Compound & Symmetry & System & Theory & Remark & Result \\
\hline
MgSnAsP & Cc & temperature: 300 & Boltzmann equation in r²SCAN+rVV10 & - & average κ$_{L}$ at 300 K (BTE, r2SCAN) 12.78 W/(m·K); lowest directional κ$_{L}$ at 300 K (r2SCAN, phonon BTE) 11.42 W/(m·K); ratio of κ$_{L}$ in the most conductive direction to that in the least conductive at 300 K (Boltzmann transport, r²SCAN) 1.29; average frequency-normalised phonon linewidth at 300 K (Boltzmann transport, r2SCAN) 0.88 %; proportion of κ$_{L}$ due to wave-like phonon tunnelling at 300 K (Boltzmann equation, r2SCAN) 0.57 % \\
Sc2InO & P63/mmc & temperature: 300, grain: 20 & Boltzmann equation in r²SCAN & without scattering by electrons; metallic, and in good metals electrons carry most of the heat; the lattice part leaves out scattering by electrons, so may be too high & average κ$_{L}$ at 300 K (BTE, r2SCAN) 9.94 W/(m·K); lowest directional κ$_{L}$ at 300 K (r2SCAN, phonon BTE) 7.29 W/(m·K); ratio of κ$_{L}$ in the most conductive direction to that in the least conductive at 300 K (Boltzmann transport, r²SCAN) 1.55; average lattice thermal conductivity at 300 K for a grain size of 20 nm (r2SCAN) 4.23 W/(m·K) \\
Mg$_{3}$Al$_{2}$Se$_{6}$ & R-3m & temperature: 300 & Boltzmann equation in r²SCAN+rVV10 & - & average κ$_{L}$ at 300 K (BTE, r2SCAN) 4.97 W/(m·K); average frequency-normalised phonon linewidth at 300 K (Boltzmann transport, r2SCAN) 2.04 %; proportion of κ$_{L}$ due to wave-like phonon tunnelling at 300 K (Boltzmann equation, r2SCAN) 3.40 % \\
Sc$_{2}$SeS$_{2}$ & Fddd & temperature: 300 & Boltzmann equation in r²SCAN+rVV10 & - & average κ$_{L}$ at 300 K (BTE, r2SCAN) 5.73 W/(m·K); lowest directional κ$_{L}$ at 300 K (r2SCAN, phonon BTE) 5.46 W/(m·K); ratio of κ$_{L}$ in the most conductive direction to that in the least conductive at 300 K (Boltzmann transport, r²SCAN) 1.13; average frequency-normalised phonon linewidth at 300 K (Boltzmann transport, r2SCAN) 1.10 %; proportion of κ$_{L}$ due to wave-like phonon tunnelling at 300 K (Boltzmann equation, r2SCAN) 5.70 % \\
Ag$_{2}$CdGeTe$_{4}$ & I-4 & - & Boltzmann equation in r²SCAN & - & average κ$_{L}$ at 300 K (BTE, r2SCAN) 1.09 W/(m·K); lowest directional κ$_{L}$ at 300 K (r2SCAN, phonon BTE) 1.08 W/(m·K); ratio of κ$_{L}$ in the most conductive direction to that in the least conductive at 300 K (Boltzmann transport, r²SCAN) 1.02; average frequency-normalised phonon linewidth at 300 K (Boltzmann transport, r2SCAN) 5.01 %; proportion of κ$_{L}$ due to wave-like phonon tunnelling at 300 K (Boltzmann equation, r2SCAN) 8.13 % \\
Hg$_{3}$BeTe$_{4}$ & I-42m & temperature: 300 & Boltzmann equation in r²SCAN+rVV10 & - & average κ$_{L}$ at 300 K (BTE, r2SCAN) 0.68 W/(m·K); lowest directional κ$_{L}$ at 300 K (r2SCAN, phonon BTE) 0.57 W/(m·K); ratio of κ$_{L}$ in the most conductive direction to that in the least conductive at 300 K (Boltzmann transport, r²SCAN) 1.28; average frequency-normalised phonon linewidth at 300 K (Boltzmann transport, r2SCAN) 6.43 %; proportion of κ$_{L}$ due to wave-like phonon tunnelling at 300 K (Boltzmann equation, r2SCAN) 14.63 % \\
CaGeN & C2/m & temperature: 300 & Boltzmann equation in r²SCAN & without scattering by electrons & average κ$_{L}$ at 300 K (BTE, r2SCAN) 4.66 W/(m·K); lowest directional κ$_{L}$ at 300 K (r2SCAN) 3.20 W/(m·K); ratio of κ$_{L}$ in the most conductive direction to that in the least conductive at 300 K (Boltzmann transport, r²SCAN) 1.96 \\
Mg3SeS2 & P-3m1 & temperature: 300 & Boltzmann equation in r²SCAN & - & average κ$_{L}$ at 300 K (BTE, r2SCAN) 5.71 W/(m·K); lowest directional κ$_{L}$ at 300 K (r2SCAN, phonon BTE) 5.12 W/(m·K); ratio of κ$_{L}$ in the most conductive direction to that in the least conductive at 300 K (Boltzmann transport, r²SCAN) 1.17; average frequency-normalised phonon linewidth at 300 K (Boltzmann transport, r2SCAN) 1.90 %; proportion of κ$_{L}$ due to wave-like phonon tunnelling at 300 K (Boltzmann equation, r2SCAN) 5.17 % \\
CuCdAlTe3 & C2221 & temperature: 300 & Boltzmann equation in r²SCAN & - & average κ$_{L}$ at 300 K (BTE, r2SCAN) 4.35 W/(m·K); lowest directional κ$_{L}$ at 300 K (r2SCAN, phonon BTE) 3.37 W/(m·K); ratio of κ$_{L}$ in the most conductive direction to that in the least conductive at 300 K (Boltzmann transport, r²SCAN) 1.48; average frequency-normalised phonon linewidth at 300 K (Boltzmann transport, r2SCAN) 1.39 %; proportion of κ$_{L}$ due to wave-like phonon tunnelling at 300 K (Boltzmann equation, r2SCAN) 2.21 % \\
ordered SnSe$_{0.5}$S$_{0.5}$ & P2$_{1}$/c & temperature: 300 & Boltzmann equation in r²SCAN+rVV10 & - & average κ$_{L}$ at 300 K (BTE, r2SCAN) 1.60 W/(m·K); lowest directional κ$_{L}$ at 300 K (r2SCAN, phonon BTE) 1.09 W/(m·K); ratio of κ$_{L}$ in the most conductive direction to that in the least conductive at 300 K (Boltzmann transport, r²SCAN) 2.18; average frequency-normalised phonon linewidth at 300 K (Boltzmann transport, r2SCAN) 2.00 %; proportion of κ$_{L}$ due to wave-like phonon tunnelling at 300 K (Boltzmann equation, r2SCAN) 8.00 % \\
CdBeSe2 & I-42d & temperature: 300 & Boltzmann equation in r²SCAN+rVV10 & - & average κ$_{L}$ at 300 K (BTE, r2SCAN) 7.35 W/(m·K); lowest directional κ$_{L}$ at 300 K (r2SCAN, phonon BTE) 6.35 W/(m·K); ratio of κ$_{L}$ in the most conductive direction to that in the least conductive at 300 K (Boltzmann transport, r²SCAN) 1.24; mean phonon Γ/ω (r2SCAN+vdW, 300 K) 0.9 % \\
SrGa$_{4}$Se$_{7}$ & Pc & temperature: 300, grain: 20 & Boltzmann equation in r²SCAN+rVV10 & - & average κ$_{L}$ at 300 K (BTE, r2SCAN) 0.62 W/(m·K); lowest directional κ$_{L}$ at 300 K (r2SCAN, phonon BTE) 0.50 W/(m·K); ratio of κ$_{L}$ in the most conductive direction to that in the least conductive at 300 K (Boltzmann transport, r²SCAN) 1.70; average frequency-normalised phonon linewidth at 300 K (Boltzmann transport, r2SCAN) 3.01 %; proportion of κ$_{L}$ due to wave-like phonon tunnelling at 300 K (Boltzmann equation, r2SCAN) 28.05 %; r²SCAN+rVV10 κ$_{l}$,avg at T = 300 K and grain size d = 20 nm 0.429 W/(m·K) \\
Ga4GeSb2Se & I-4 & temperature: 300 & Boltzmann equation in r²SCAN & - & average κ$_{L}$ at 300 K (BTE, r2SCAN) 10.05 W/(m·K); lowest directional κ$_{L}$ at 300 K (r2SCAN, phonon BTE) 9.20 W/(m·K); ratio of κ$_{L}$ in the most conductive direction to that in the least conductive at 300 K (Boltzmann transport, r²SCAN) 1.14; average frequency-normalised phonon linewidth at 300 K (Boltzmann transport, r2SCAN) 0.92 %; proportion of κ$_{L}$ due to wave-like phonon tunnelling at 300 K (Boltzmann equation, r2SCAN) 0.87 % \\
MgGeAs$_{2}$ (magnesium germanium arsenide) & I-42d & - & Boltzmann equation in r²SCAN & - & average κ$_{L}$ at 300 K (BTE, r2SCAN) 15.85 W/(m·K); lowest directional κ$_{L}$ at 300 K (r2SCAN, phonon BTE) 15.24 W/(m·K); ratio of κ$_{L}$ in the most conductive direction to that in the least conductive at 300 K (Boltzmann transport, r²SCAN) 1.12; average frequency-normalised phonon linewidth at 300 K (Boltzmann transport, r2SCAN) 0.60 %; proportion of κ$_{L}$ due to wave-like phonon tunnelling at 300 K (Boltzmann equation, r2SCAN) 0.97 % \\
ZrGe$_{2}$O$_{6}$ & P4$_{2}$/mnm & temperature: 300, grain: 20 & Boltzmann equation in r²SCAN+rVV10 & - & average κ$_{L}$ at 300 K (BTE, r2SCAN) 9.89 W/(m·K); lowest directional κ$_{L}$ at 300 K (r2SCAN, phonon BTE) 9.15 W/(m·K); ratio of κ$_{L}$ in the most conductive direction to that in the least conductive at 300 K (Boltzmann transport, r²SCAN) 1.24; average frequency-normalised phonon linewidth at 300 K (Boltzmann transport, r2SCAN) 2.22 %; proportion of κ$_{L}$ due to wave-like phonon tunnelling at 300 K (Boltzmann equation, r2SCAN) 7.84 %; r²SCAN+rVV10 κ$_{l}$,avg at T = 300 K and grain size d = 20 nm 5.398 W/(m·K) \\
AgZn2AlSe4 & I-4 & temperature: 300 & Boltzmann equation in r²SCAN+rVV10 & - & average κ$_{L}$ at 300 K (BTE, r2SCAN) 2.68 W/(m·K); lowest directional κ$_{L}$ at 300 K (r2SCAN, phonon BTE) 2.45 W/(m·K); ratio of κ$_{L}$ in the most conductive direction to that in the least conductive at 300 K (Boltzmann transport, r²SCAN) 1.14; mean phonon Γ/ω (r2SCAN+vdW, 300 K) 1.9 % \\